Simulation summary

We ran ωB97X-D3(BJ) on gaseous WO(OH)⁺ (triplet, cation of: hydroxooxotungsten) and found that its shortest centre–ligand W–O bond distance is 1.651 Å, its max. central atom-ligand distance d(W-O) is 1.816 Å and its O–W–O valence angle is 116 deg.
We ran ωB97X-D3(BJ) on gaseous WO2(OMe) (name: methoxodioxotungsten) and found that its shortest centre–ligand W–O bond distance is 1.707 Å, its max. central atom-ligand distance d(W-O) is 1.860 Å, its smallest angle subtended at tungsten by two bonded oxygen atoms is 112 deg and its maximum bond angle θ(O-W-O) is 120 deg.